Computed values

Crystal, Symmetry, Theory, Result
LaAuGa, Imm2, r²SCAN, mean Bader basin volume (La) 22.2 Å³; mean Bader basin volume (Au) 27.5 Å³; mean Bader basin volume (Ga) 19.9 Å³
B2Co9Si4, "I-42m, #121", r²SCAN, mean Bader basin volume (Co) 10.3 Å³; mean Bader basin volume (Si) 10.6 Å³; mean Bader basin volume (B) 6.8 Å³
Cs3KSe4, "Immm, #71", r²SCAN+rVV10, mean Bader basin volume (Cs) 40.9 Å³; mean Bader basin volume (K) 22.8 Å³; mean Bader basin volume (Se) 42.2 Å³
F9FrZn3, "P6/mmm, #191", r²SCAN, mean Bader basin volume (Fr) 35.9 Å³; mean Bader basin volume (Zn) 7.5 Å³; mean Bader basin volume (F) 14.0 Å³
AgCa4InN2, "Amm2, #38", r²SCAN, mean Bader basin volume (Ca) 14.6 Å³; mean Bader basin volume (Ag) 33.8 Å³; mean Bader basin volume (In) 36.2 Å³; mean Bader basin volume (N) 21.2 Å³
AsCrMn2N, "I-42m, #121", r²SCAN, mean Bader basin volume (Cr) 11.1 Å³; mean Bader basin volume (Mn) 11.0 Å³; mean Bader basin volume (As) 22.8 Å³; mean Bader basin volume (N) 10.8 Å³
AgCl4CsK2, "Cmcm, #63", r²SCAN+rVV10, mean Bader basin volume (Cs) 39.2 Å³; mean Bader basin volume (K) 20.8 Å³; mean Bader basin volume (Ag) 22.9 Å³; mean Bader basin volume (Cl) 36.1 Å³
TiCrCo, Amm2, r²SCAN, mean Bader basin volume (Ti) 10.4 Å³; mean Bader basin volume (Cr) 13.5 Å³; mean Bader basin volume (Co) 14.7 Å³
F8Ge2V, "P-1, #2", r²SCAN+U+rVV10, mean Bader basin volume (Ge) 18.6 Å³; mean Bader basin volume (V) 6.6 Å³; mean Bader basin volume (F) 14.4 Å³
Ac3MoN5, "I4/mcm, #140", r²SCAN, mean Bader basin volume (Ac) 21.9 Å³; mean Bader basin volume (Mo) 11.3 Å³; mean Bader basin volume (N) 15.6 Å³
V5GaB2, I4/mcm, r²SCAN, mean Bader basin volume (V) 10.5 Å³; mean Bader basin volume (Ga) 17.4 Å³; mean Bader basin volume (B) 10.7 Å³
TiTa4Nb, P-3m1, r²SCAN, mean Bader basin volume (Ti) 11.2 Å³; mean Bader basin volume (Ta) 19.5 Å³; mean Bader basin volume (Nb) 17.9 Å³
CuO15V6, "P1, #1", r²SCAN+U, mean Bader basin volume (Cu) 13.1 Å³; mean Bader basin volume (V) 6.8 Å³; mean Bader basin volume (O) 13.9 Å³
SrPb2IrO6, P21/c, r²SCAN, mean Bader basin volume (Sr) 16.5 Å³; mean Bader basin volume (Pb) 21.2 Å³; mean Bader basin volume (Ir) 10.7 Å³; mean Bader basin volume (O) 13.4 Å³
Ir5Ti4Zr, "P4/mmm, #123", r²SCAN, mean Bader basin volume (Zr) 13.3 Å³; mean Bader basin volume (Ti) 8.8 Å³; mean Bader basin volume (Ir) 21.1 Å³
K5GaSn2, P21/m, r²SCAN, mean Bader basin volume (K) 28.5 Å³; mean Bader basin volume (Ga) 43.1 Å³; mean Bader basin volume (Sn) 74.6 Å³
gillespite-type CrO10Si4Sr, -, r²SCAN+U, mean Bader basin volume (Sr) 17.0 Å³; mean Bader basin volume (Cr) 15.8 Å³; mean Bader basin volume (Si) 2.7 Å³; mean Bader basin volume (O) 17.3 Å³
Au2MgMn, "P4/mmm, #123", r²SCAN, mean Bader basin volume (Mg) 5.5 Å³; mean Bader basin volume (Mn) 11.8 Å³; mean Bader basin volume (Au) 25.1 Å³
AgBaP, "I41md, #109", r²SCAN+rVV10, mean Bader basin volume (Ba) 26.3 Å³; mean Bader basin volume (Ag) 23.1 Å³; mean Bader basin volume (P) 27.6 Å³
AgCu3, "Pmma, #51", r²SCAN, mean Bader basin volume (Cu) 12.0 Å³; mean Bader basin volume (Ag) 15.8 Å³
CoNpO5Sr, "C2/c, #15", r²SCAN+U, mean Bader basin volume (Sr) 18.0 Å³; mean Bader basin volume (Co) 11.8 Å³; mean Bader basin volume (Np) 14.0 Å³; mean Bader basin volume (O) 15.6 Å³
SrCaGa2Si2, P63/mmc, r²SCAN, mean Bader basin volume (Sr) 19.9 Å³; mean Bader basin volume (Ca) 14.7 Å³; mean Bader basin volume (Ga) 23.4 Å³; mean Bader basin volume (Si) 27.5 Å³
Ag6AlIn2, "C2/c, #15", r²SCAN, mean Bader basin volume (Ag) 19.3 Å³; mean Bader basin volume (In) 19.4 Å³; mean Bader basin volume (Al) 11.4 Å³
C16H15FO4, P-1, r²SCAN+rVV10, mean Bader basin volume (C) 8.8 Å³; mean Bader basin volume (H) 6.4 Å³; mean Bader basin volume (O) 15.8 Å³; mean Bader basin volume (F) 15.6 Å³